PBEsol run on Fe2Co (Fmmm), (010) surface, 6.0 Å film finished: magnetic moment per atom = 2.32 Bohr magnetons per atom